Q: What does r2SCAN give for interstitial hydrogen in amorphous InGaZnO4 quenched at 270 K/ps (charge -1, H bonded to an O whose neighbours are Zn at 1.97 Å, In at 2.29 Å, In at 2.50 Å, next O at 1.83 Å from the H) (remark: a learned potential made the glass; this method's wavenumbers just missed their lab check)?
A: The calculated harmonic O-H stretch frequency is 3269 1/cm, the r(O–H) is 0.987 angstrom and the Bader charge of the hydrogen atom is 0.57 e.